1. ZnZr2Si [C2, no. 5], substitutional Nb impurity at the Zr site (next to 3 Si and 4 Zn), substitution level 1/14: vdW-DF-cx density of states within about 0.4 eV of the Fermi level 0.660 states/eV per atom
2. NaRaIrH6 [F-43m], (110) surface, 5.6 Å film: PBEsol electron affinity 1.23 eV
3. Sn2TaZrSe8 [P2/m, no. 10], two-dimensional crystal, 1 layer thick: HSE12 density of states within about 0.2 eV of the Fermi level 0.113 states/eV per atom
4. AlGeTe3 [P-31m, no. 162]: HSE06+D3 computed smallest direct gap 1.832 eV, hole mass (harmonic mean over directions) 0.321 m_e
5. Ta4LaO12 [Im-3m, no. 229], substitutional Nb impurity at the Ta site, substitution level 1/8: HSE06 density of states within about 0.4 eV of the Fermi level 0.262 states/eV per atom
6. K3NaAg2SbBi [Pm, no. 6]: PBEsol energy of formation -0.32 eV per atom
7. BaPd6Sb4 [P-6m2]: HSE06 density of states within about 0.4 eV of the Fermi level 0.375 states/eV per atom
8. FeMoTi2 [P4/mmm, no. 123]: PET-OMat-S (machine-learned potential) (remark: without LO-TO splitting) top optical phonon 309 cm⁻¹